First-principles data

PBEsol gives a 2D sheet of ZrTiTe4 (+1.2% equibiaxial in-plane strain) (remark: doubtful) a lowest optical phonon at the zone centre (negative if imaginary) of -201.6 cm⁻¹. SevenNet-l3i5 (machine-learned potential) predicts that rhombohedral B6AlSb7 [R3] has a lowest optical phonon at the zone centre (negative if imaginary) of 93.74 cm⁻¹. PBE+D3(BJ) predicts that trigonal InGa3Se2S2 [P3m1] (P = 6 GPa) has a lowest optical phonon at the zone centre (negative if imaginary) of 35.77 cm⁻¹. MACE-MPA-0 (machine-learned potential) predicts that trigonal ScGdO3 [P3m1] has a lowest optical phonon at the zone centre (negative if imaginary) of 134.5 cm⁻¹. PET-OMAD-S (machine-learned potential) gives YSc2InN4 [I4/mmm] a lowest optical phonon at the zone centre (negative if imaginary) of 142.4 cm⁻¹. MACE-MPA-0 (machine-learned potential) predicts that WC-type NbN has a lowest optical phonon at the zone centre (negative if imaginary) of 525.0 cm⁻¹. PBE gives BaAl2 [P4/nmm] a lowest optical phonon at the zone centre (negative if imaginary) of 77.01 cm⁻¹. PBEsol gives CsCl-type RuAl (+2% equibiaxial strain in (001), other strain components zero) a lowest optical phonon at the zone centre (negative if imaginary) of 295.4 cm⁻¹. RPBE predicts that hcp Li [P63/mmc] has a lowest optical phonon at the zone centre (negative if imaginary) of 133.1 cm⁻¹. PBEsol gives greenockite (CdS) (+2% equibiaxial strain in (10-10), other strain components zero) a lowest optical phonon at the zone centre (negative if imaginary) of 47.50 cm⁻¹. GFN1-xTB (tight binding) predicts that rhombohedral Co3PtSi4 [R3] has a lowest optical phonon at the zone centre (negative if imaginary) of 92.54 cm⁻¹. PET-OMat-S+D3(BJ) (machine-learned potential) gives rhombohedral Sc4GaAl2N7 [R3m] a lowest optical phonon at the zone centre (negative if imaginary) of 85.78 cm⁻¹. LDA gives tetragonal TaAs [I41md] a lowest optical phonon at the zone centre (negative if imaginary) of 127.1 cm⁻¹. PBEsol gives trigonal Ga2AsSb [P3m1] a lowest optical phonon at the zone centre (negative if imaginary) of 40.76 cm⁻¹. PBEsol+D3 gives trigonal CdHgTe2 [P3m1] (ε_[11-20] = -1%, uniaxial) a lowest optical phonon at the zone centre (negative if imaginary) of 15.76 cm⁻¹. PET-OMAD-S (machine-learned potential) predicts that cubic Si5C3 [P-43m] has a lowest optical phonon at the zone centre (negative if imaginary) of 236.6 cm⁻¹. PET-MAD-S 1.6 (machine-learned potential) predicts that Te-I (+1% equibiaxial strain in (0001), other strain components zero) has a lowest optical phonon at the zone centre (negative if imaginary) of 82.44 cm⁻¹. PET-OMAD-S+D3(BJ) (machine-learned potential) gives tetragonal YIn4N5 [I4/m] a lowest optical phonon at the zone centre (negative if imaginary) of 138.2 cm⁻¹. PET-OMat-S (machine-learned potential) predicts that tetragonal AgIn [P4/mmm] (biaxially strained by -1% in the (100) plane) has a lowest optical phonon at the zone centre (negative if imaginary) of 72.66 cm⁻¹. PBE predicts that hexagonal SiGe [P-6m2] (uniaxial ε_[11-20] = +1.6%, ε_⊥ = 0) has a lowest optical phonon at the zone centre (negative if imaginary) of 48.03 cm⁻¹. SevenNet-l3i5 (machine-learned potential) gives cubic SbK3 [Fm-3m] a lowest optical phonon at the zone centre (negative if imaginary) of 67.82 cm⁻¹. SevenNet-l3i5 (machine-learned potential) gives tetragonal Mg3Cu2O5 [I4/mmm] a lowest optical phonon at the zone centre (negative if imaginary) of 82.94 cm⁻¹. PET-OMat-S (machine-learned potential) gives orthorhombic IrCu [Cmmm] a lowest optical phonon at the zone centre (negative if imaginary) of -68.64 cm⁻¹. PBE predicts that tetragonal Hf2SnSiO8 [I-4m2] (biaxially strained by -1.5% in the (001) plane) has a lowest optical phonon at the zone centre (negative if imaginary) of -36.44 cm⁻¹, a mean electronic relative permittivity of 4.309, a long-wavelength refractive index (mean over directions) of 2.076 and a birefringence (extraordinary less ordinary index) of 0.121. PBEsol gives tetragonal Cd2SSe [P4/mmm] (uniaxial ε_[001] = +1.6%, ε_⊥ = 0) a lowest optical phonon at the zone centre (negative if imaginary) of 38.84 cm⁻¹. SevenNet-0 (machine-learned potential) gives chalcopyrite CuGaSe2 (P = 4 GPa) a lowest optical phonon at the zone centre (negative if imaginary) of 39.85 cm⁻¹. PET-OMat-S (machine-learned potential) predicts that tetragonal RuCoNi2Si8 [P4mm] has a lowest optical phonon at the zone centre (negative if imaginary) of 93.81 cm⁻¹. r2SCAN gives tetragonal BaAg2Se2 [I4/mmm] (biaxially strained by +2% in the (001) plane) a lowest optical phonon at the zone centre (negative if imaginary) of 47.04 cm⁻¹. PET-OMat-S (machine-learned potential) gives orthorhombic AuAg2Sn3 [Cmmm] a lowest optical phonon at the zone centre (negative if imaginary) of -25.51 cm⁻¹. LDA predicts that CdI2-type MgCl2 has a lowest optical phonon at the zone centre (negative if imaginary) of 165.1 cm⁻¹. PBEsol gives TiCrCN [R3m] (remark: not the ground state) a lowest optical phonon at the zone centre (negative if imaginary) of 187.8 cm⁻¹. r2SCAN predicts that tetragonal NbAs [I41md] (biaxially strained by +2.4% in the (001) plane) has a lowest optical phonon at the zone centre (negative if imaginary) of 142.5 cm⁻¹.